Formula, System, Method, Remark, Result
Sb_Ge substitutional impurity at the Y3Ge5(0001)∥Ge(111) interface, 1.2·10¹⁴ at./cm², r²SCAN, an idealized interface; this method failed its lab check, energy of segregation from the germanium interior to the interface -0.83 eV; interface segregation energy with respect to a bulk-like site in Y3Ge5 0.04 eV; partitioning energy (bulk Y3Ge5 minus bulk Ge) -0.87 eV
In in place of Si at the interface of TiSi(010) on Si(110), 0.8×10¹⁴ per cm², r²SCAN, the contact is strongly strained; the reference site may not be converged; an idealized interface; this method failed its lab check, energy of segregation from the silicon interior to the interface -1.55 eV; interface segregation energy with respect to a bulk-like site in TiSi -2.52 eV